crystal	symmetry	functional	result
AgIrCa<sub>4</sub>	C2/c	r²SCAN	Ca 3d projected DOS at the Fermi level (states/eV per Ca atom) 0.39; Ir 5d projected DOS at the Fermi level (states/eV per Ir atom) 0.18; Ag 4d projected DOS at the Fermi level (states/eV per Ag atom) 0.022
AlRu<sub>4</sub>Zr<sub>2</sub>Sc	R-3m	r²SCAN	Sc 3d projected DOS at the Fermi level (states/eV per Sc atom) 0.25; Zr 4d projected DOS at the Fermi level (states/eV per Zr atom) 0.41; Ru 4d projected DOS at the Fermi level (states/eV per Ru atom) 0.40; Al 3p projected DOS at the Fermi level (states/eV per Al atom) 0.23
In<sub>9</sub>Ag<sub>2</sub>Ba	P6/mmm	r²SCAN	Ba 5d projected DOS at the Fermi level (states/eV per Ba atom) 0.52; Ag 4d projected DOS at the Fermi level (states/eV per Ag atom) 0.091; In 5s projected DOS at the Fermi level (states/eV per In atom) 0.16; In 5p projected DOS at the Fermi level (states/eV per In atom) 0.36
Y3MnAu5	R-3, rhombohedral	r²SCAN	Y 4d projected DOS at the Fermi level (states/eV per Y atom) 0.84; Mn 3d projected DOS at the Fermi level (states/eV per Mn atom) 0.32; Au 5d projected DOS at the Fermi level (states/eV per Au atom) 0.057
Ni2RhSe4	P-1	r²SCAN	Ni 3d projected DOS at the Fermi level (states/eV per Ni atom) 0.65; Rh 4d projected DOS at the Fermi level (states/eV per Rh atom) 0.46; Se 4p projected DOS at the Fermi level (states/eV per Se atom) 0.33
La2ScPt3Ge4	P-4m2	r²SCAN	La 5d projected DOS at the Fermi level (states/eV per La atom) 0.39; La 4f projected DOS at the Fermi level (states/eV per La atom) 0.083; Sc 3d projected DOS at the Fermi level (states/eV per Sc atom) 0.60; Pt 5d projected DOS at the Fermi level (states/eV per Pt atom) 0.24; Ge 4s projected DOS at the Fermi level (states/eV per Ge atom) 0.051; Ge 4p projected DOS at the Fermi level (states/eV per Ge atom) 0.28
Ga<sub>8</sub>Y<sub>3</sub>	C2/m	r²SCAN	Y 4d projected DOS at the Fermi level (states/eV per Y atom) 0.44; Ga 4s projected DOS at the Fermi level (states/eV per Ga atom) 0.014; Ga 4p projected DOS at the Fermi level (states/eV per Ga atom) 0.12
InAuRh<sub>2</sub>	Fm-3m	r²SCAN	Rh 4d projected DOS at the Fermi level (states/eV per Rh atom) 1.65; Au 5d projected DOS at the Fermi level (states/eV per Au atom) 0.52; In 5s projected DOS at the Fermi level (states/eV per In atom) 0.033; In 5p projected DOS at the Fermi level (states/eV per In atom) 0.13
Sn<sub>5</sub>Y<sub>8</sub>P	I-4	r²SCAN	Y 4d projected DOS at the Fermi level (states/eV per Y atom) 0.96; Sn 5s projected DOS at the Fermi level (states/eV per Sn atom) 0.006; Sn 5p projected DOS at the Fermi level (states/eV per Sn atom) 0.077; P 3p projected DOS at the Fermi level (states/eV per P atom) 0.046
Ta<sub>3</sub>S<sub>2</sub>	Aem2	r²SCAN	Ta 5d projected DOS at the Fermi level (states/eV per Ta atom) 0.10; S 3p projected DOS at the Fermi level (states/eV per S atom) 0.014
InIrRhTi	I-4m2	r²SCAN	Ti 3d projected DOS at the Fermi level (states/eV per Ti atom) 0.42; Rh 4d projected DOS at the Fermi level (states/eV per Rh atom) 0.25; Ir 5d projected DOS at the Fermi level (states/eV per Ir atom) 0.20; In 5s projected DOS at the Fermi level (states/eV per In atom) 0.016; In 5p projected DOS at the Fermi level (states/eV per In atom) 0.14
TiYGe	P4/nmm	r²SCAN	Y 4d projected DOS at the Fermi level (states/eV per Y atom) 0.49; Ti 3d projected DOS at the Fermi level (states/eV per Ti atom) 0.45; Ge 4s projected DOS at the Fermi level (states/eV per Ge atom) 0.004; Ge 4p projected DOS at the Fermi level (states/eV per Ge atom) 0.090
Ir<sub>2</sub>La<sub>5</sub>Sb	I4/mcm	r²SCAN	La 5d projected DOS at the Fermi level (states/eV per La atom) 0.84; La 4f projected DOS at the Fermi level (states/eV per La atom) 0.087; Ir 5d projected DOS at the Fermi level (states/eV per Ir atom) 0.22; Sb 5s projected DOS at the Fermi level (states/eV per Sb atom) 0.029; Sb 5p projected DOS at the Fermi level (states/eV per Sb atom) 0.17
Ba<sub>6</sub>Se<sub>3</sub>I<sub>2</sub>	C2/m	r2SCAN+rVV10	Ba 5d projected DOS at the Fermi level (states/eV per Ba atom) 0.83; Se 4p projected DOS at the Fermi level (states/eV per Se atom) 0.032; I 5p projected DOS at the Fermi level (states/eV per I atom) 0.032
Ag<sub>7</sub>Pd<sub>2</sub>Ba<sub>3</sub>	R-3m	r²SCAN	Ba 5d projected DOS at the Fermi level (states/eV per Ba atom) 0.87; Pd 4d projected DOS at the Fermi level (states/eV per Pd atom) 0.18; Ag 4d projected DOS at the Fermi level (states/eV per Ag atom) 0.066
V3W3Ge2	R32	r²SCAN	V 3d projected DOS at the Fermi level (states/eV per V atom) 0.63; W 5d projected DOS at the Fermi level (states/eV per W atom) 0.32; Ge 4s projected DOS at the Fermi level (states/eV per Ge atom) 0.006; Ge 4p projected DOS at the Fermi level (states/eV per Ge atom) 0.047